V5O6 (C2/m) / DFT-r2SCAN / density ρ 5.30 g cm⁻³ / energy relative to competing phases -10 meV per atom / cohesive energy E_c 6.13 eV/atom
RuSr₂IO₆ (R3̄) / DFT-r2SCAN / density ρ 5.09 g cm⁻³ / energy relative to competing phases 84 meV per atom / cohesive energy E_c 4.62 eV/atom
Cs4ScMg3Mn4Bi8 (P42/mmc) / DFT-r2SCAN / formation energy -0.42 eV/atom
Cu₂FeHf (P2₁) / DFT-r2SCAN (remark: the magnetic order is undecided) / maximum magnetic moment on an individual atom 2.41 μB / magnetization 0.39 T / abs((N_↑ − N_↓)/(N_↑ + N_↓)) at E_F 14 % / energy of the lowest non-ferromagnetic order relative to the ferromagnetic state 0.0 meV per magnetic atom
Al₁₁Ni₁₂Si (P4/mmm), (101) face, no spin / DFT-r2SCAN / surface energy per unit area 2.00 J m⁻²
Nb₃ScC₃ (P1) / DFT-r2SCAN / magnetic moment 0.00 Bohr magnetons per atom
Fe5AlB2 (I4/mcm) / DFT-r2SCAN / magnetic anisotropy field μ₀H_K calculated self-consistently with r²SCAN -1.3 T / self-consistent r2SCAN magnetic hardness parameter 0.00 / upper bound on the magnetic energy product calculated self-consistently with r²SCAN 0 kJ/m³ / r²SCAN-calculated μ_0M_s 1.63 T
LaCuO3 (Pm-3m) / DFT-r2SCAN / magnetic moment 0.00 Bohr magnetons per atom
AlMn₆NbC₂ (Fm3̄m) / DFT-r2SCAN / magnetic moment 1.48 Bohr magnetons per atom
InMo(BO3)2 (C2/c) / DFT-HSE06 / computed lowest direct bandgap 3.30 eV / bandgap calculated with spin–orbit coupling (SOC) 3.23 eV
VMg₂Se₄F (P2₁/m) / r2SCAN+rVV10 / density ρ 4.43 g cm⁻³ / cohesive energy E_c 3.98 eV/atom / density of states at the Fermi energy 0.273 per eV per atom
NiBi₂O₆ (P4₂/mnm) / DFT-HSE06 / maximum magnetic moment on an individual atom 1.72 μB / magnetization 0.00 T / energy of the lowest non-ferromagnetic order relative to the ferromagnetic state -8 meV per magnetic atom
Cu₂CSe₃ (C2) / r2SCAN+rVV10 / formation energy -0.02 eV/atom
enargite-type Cu₃SbS₄ / r2SCAN+rVV10 / magnetic moment 0.00 Bohr magnetons per atom
WOs (Pmma) / DFT-r2SCAN / density ρ 20.73 g cm⁻³ / energy relative to competing phases 154 meV per atom / cohesive energy E_c 7.92 eV/atom / density of states at the Fermi energy 0.97 per eV per atom
forsterite (Mg2SiO4) (Pnma) / DFT-HSE06 / computed band-gap energy 6.70 eV; vs experiment: band gap 7.8 eV (forsterite)
MoSe₃ (P1) / r2SCAN+rVV10 / V/N 22.6 Å3/atom
NaMnS₂O₈ (C2/m) / r2SCAN+U / density ρ 3.07 g cm⁻³ / energy relative to competing phases -16 meV per atom
MnFe₃O₁₀P₂ (P1̄) / r2SCAN+U (remark: not an altermagnet) / current spin polarization along the optimal direction 0.00 % / largest altermagnetic band splitting 0.00 eV / average altermagnetic spin splitting 0.000 eV
ZnMg₃Sr₂P₄ (P3m1), (011̄2) face / DFT-r2SCAN / surface energy per unit area 0.58 J m⁻²
Fe₂MnO₄ (R3̄m) / r2SCAN+U+rVV10 / formation energy -1.74 eV/atom; vs experiment: Fe2MnO4 (spinel, Fd-3m): formation enthalpy -1.814 eV/atom (298 K, galvanic cell EMF)
Nb₄Se₃O₁₆ (P1) / the learned potential PET-MAD, at its own relaxed structure and not DFT's / equilibrium volume predicted by a machine-learned interatomic potential 14.93 Å3/atom / MLIP formation energy (MLIP-relaxed structures) -1.987 eV/atom / MLIP energy above competing phases (MLIP-relaxed structures) 53 meV per atom
B₂O₃ (Pbcn), (110) face / DFT-r2SCAN / surface energy per unit area 0.59 J m⁻²; vs experiment: B2O3 (phase not stated): mean surface energy 0.096 J/m² (solid)
TiPbO₂ (C2/m) / r2SCAN+U+rVV10 / density ρ 7.28 g cm⁻³ / energy relative to competing phases 43 meV per atom